Calculated properties

Q: What does r²SCAN give for t-lanthanum orthovanadate?
A: The optical dielectric constant is 3.91, the minimum optical vibrational frequency is 84 cm^-1, the frequency of the highest optical mode at the Γ point (LO–TO splitting included) is 942 cm^-1, the largest principal refractive index is 2.11 and the maximum principal value of the vanadium Born effective charge tensor is 4.84 e.

Q: What does r²SCAN give for HfSnO4 (P2/c)?
A: The cell volume per atom is 12 A^3/atom.

Q: What does r²SCAN give for orthorhombic europous bromide (#58)?
A: The highest magnetic moment on any atom is 6.91 μ_B, the magnetic polarization J is 0.73 T and the ferromagnetic stabilization energy relative to the lowest competing magnetic order is 1 meV per magnetic atom.

Task: estimate the HSE result for Sr2Pb3O8 (P63mc).
Answer: computed bandgap energy 2.2 eV